According to r2SCAN, of the electrons alone, monoclinic Li₃Br₃(ClO₂)₂ [#3] has a Δn of 0.638 and an optical index n of 1.774. At the r2SCAN, of the electrons alone, at long wavelengths level, monoclinic Be(N₃)Br [#15] shows a Δn of 0.233 and an optical index n of 1.727. According to r2SCAN+U, of the electrons alone, at long wavelengths, monoclinic LiCoAl₂O₅ [#10] has a Δn of 0.215 and an optical index n of 1.956. According to r2SCAN, of the electrons alone, at long wavelengths, NH4NaI2 [F-43m] has a Δn of 0.000 and an optical index n of 1.833. At the r2SCAN, of the electrons alone, at long wavelengths level, K2PtP2 [Cmcm] shows a Δn of 1.416 and an optical index n of 2.871. At the r2SCAN, of the electrons alone, at long wavelengths level, orthorhombic Na₂LiAlF₆ [#73] shows a Δn of 0.001 and an optical index n of 1.349. According to HSE06, of the electrons alone, at long wavelengths, celestine (SrSO4) [Pnma] has a Δn of 0.009 and an optical index n of 1.607. Measurements on it find a size of the birefringence of 0.009 (celestine, at 589 nm, gamma minus alpha) and a refractive index of 1.622 (celestine). According to r2SCAN, of the electrons alone, orthorhombic InOCl (indium oxide chloride) [#59] has a Δn of 0.130 and an optical index n of 1.857. According to r2SCAN, of the electrons alone, at long wavelengths, tetragonal AgGaGeSe₄ [#82] has a Δn of 0.023 and an optical index n of 2.695. At the r2SCAN, of the electrons alone, at long wavelengths level, rhombohedral Bi₂SnSe₄ [#166] shows a Δn of 0.863 and an optical index n of 4.353. At the r2SCAN, of the electrons alone level, monoclinic TlC₂O₂ [#12] shows a Δn of 0.485 and an optical index n of 2.147. According to HSE06, of the electrons alone, at long wavelengths, BiScO3 [C2/c] has a Δn of 0.092 and an optical index n of 2.197. At the r2SCAN, of the electrons alone, at long wavelengths level, LiBe2F5 [C2] shows a Δn of 0.001 and an optical index n of 1.350. At the r2SCAN, of the electrons alone, at long wavelengths level, monoclinic TlGeBrCl₂ [#8] shows a Δn of 0.321 and an optical index n of 2.264. According to r2SCAN, of the electrons alone, at long wavelengths, tetragonal NaCuO [#139] has a Δn of 0.218 and an optical index n of 2.097. According to HSE06, of the electrons alone, at long wavelengths, rhombohedral Pb₂MgWO₆ (PMW) [#146] has a Δn of 0.009 and an optical index n of 2.310. At the r2SCAN, of the electrons alone, at long wavelengths level, triclinic K₃ReO₂(CN)₄ [#2] shows a Δn of 0.113 and an optical index n of 1.598. At the r2SCAN, of the electrons alone level, LuSeCl [Pmmn] shows a Δn of 0.467 and an optical index n of 2.139. At the r2SCAN, of the electrons alone, at long wavelengths level, triclinic Zr₂Te₄O₁₁Cl₂ [#2] shows a Δn of 0.216 and an optical index n of 2.093. According to r2SCAN, of the electrons alone, at long wavelengths, CdI2 [R-3m] has a Δn of 0.180 and an optical index n of 2.199. When CdI2 (phase not stated) is measured, the size of the birefringence is 0.2 (single crystal, at 650 nm, approximate, uniaxial negative) and the refractive index is 2.7 (at 600 nm). According to r2SCAN, of the electrons alone, at long wavelengths, monoclinic Ag₂TeS₃ [#9] has a Δn of 0.206 and an optical index n of 2.992. At the r2SCAN, of the electrons alone level, orthorhombic BeThN₂ [#36] shows a Δn of 0.188 and an optical index n of 2.584. At the r2SCAN, of the electrons alone, at long wavelengths level, RbCl3 [R-3m] shows a Δn of 0.678 and an optical index n of 1.812. At the r2SCAN, of the electrons alone level, orthorhombic BaZnOS (barium zinc oxysulfide) [#63] shows a Δn of 0.164 and an optical index n of 2.188.